{"compound": "BaCoRhGe2", "space_group": "I-4m2", "method": "HSE06 hybrid DFT", "largest magnitude of the magnetisation integrated over one Co-centred atomic sphere [μB]": 1.65}
{"compound": "AuScSnTe3", "space_group": "P21/m", "method": "r²SCAN with spin–orbit coupling", "spin-orbit-induced spin splitting in the valence band [meV]": 0.00, "spin-splitting parameter α of the valence band [eV Å]": 0.00, "spin splitting Δ_CB [meV]": 0.00, "linear spin-splitting coefficient of the conduction band [eV Å]": 0.00}
{"compound": "MgVSi2O6", "space_group": "C2/c", "method": "r²SCAN+U", "average volume per atom [A^3/atom]": 10.9}
{"compound": "CoCrTe6", "space_group": "R-3", "method": "r2SCAN meta-GGA", "Co 3d PDOS per atom integrated over occupied states": 8.0, "band center ε_3d − E_F of occupied Co states [eV]": -1.96, "Cr 3d PDOS per atom integrated over occupied states": 4.9, "band center ε_3d − E_F of occupied Cr states [eV]": -2.23, "Te 5s PDOS per atom integrated over occupied states": 1.9, "band center ε_5s − E_F of occupied Te states [eV]": -11.51}
{"compound": "Mg3CoAl3Ge2", "space_group": "P-62m", "method": "r2SCAN meta-GGA", "absolute value of eQV_zz/h at the cobalt nucleus [MHz]": 49.4, "highest NQR transition frequency for Co [MHz]": 10.6, "main component V_zz of the EFG tensor at Al [×10²¹ V/m²]": -1.64, "electric field gradient asymmetry η at the aluminum nucleus": 0.84, "absolute value of eQV_zz/h at the aluminum nucleus [MHz]": 5.81, "highest NQR transition frequency for Al [MHz]": 1.58}
{"compound": "Ra2CuAmO6", "space_group": "I4/mmm", "method": "r²SCAN shifted to the HSE06 gap", "n(E ⊥ c) at 589 nm": 3.32, "refractive index n_c at 589 nm": 2.51}
{"compound": "Sr3Ga4Al2", "space_group": "P-6m2", "method": "r2SCAN meta-GGA", "plasma frequency [eV]": 3.52, "√⟨v_F²⟩ [×10⁵ m/s]": 5.41, "ρλ [×10⁻¹⁶ Ω m²]": 23.4, "lowest plasma frequency ω_p [eV]": 2.55, "largest principal value of ω_p [eV]": 3.91, "product of bulk resistivity and mean free path (ρ_0λ) along the optimal axis [×10⁻¹⁶ Ω m²]": 19.1}
{"compound": "MgPtSn", "space_group": "F-43m", "method": "r2SCAN meta-GGA", "N(E_F) with SOC [per eV per atom]": 0.42}